Compound, Space group, System, Method, Remark, Result
gallium bismuth oxide (Ga2BiO5), C2/c, -, MACE-MPA-0 (machine-learned potential), without LO-TO splitting, highest-frequency Γ mode without LO–TO splitting 592 cm-1
PdCoNiAuIn6, Pm, -1.5% biaxial strain in the (001) plane, TM, -, electronic density of states near the Fermi level (within about 0.2 eV) 0.370 states/eV per atom
TiNb5NiPt intermetallic, Pmm2, +1.5% isotropic strain within the (100) plane, PBEsol, -, mean atomic volume 16.5 Å3/atom
Co5PdNi2 intermetallic, R3m, under 10 GPa pressure, r2SCAN, -, mean atomic volume 10.9 Å3/atom
Si2H6Zn, P21/c, -, r2SCAN+D3(BJ), -, theoretical Eg^dir 3.163 eV
2H-niobium disulfide, -, -2% axial strain in the [11-20] direction, PBEsol+DMFT, -, largest long-lived d-shell local moment in the paramagnetic state 0.221 μ_B; largest instantaneous d-electron local moment 1.689 μ_B; m*/m_band 1.163
beryllium calcium telluride (BeCaTe2), I-42d, -, r2SCAN, -, directionally averaged hole effective mass (harmonic mean) 0.421 m_e
manganese pyroarsenate, C2/m, nonmagnetic calculation, PBEsol, -, energy referenced to the solution from a ferromagnetic initial guess 489.1 meV per Mn atom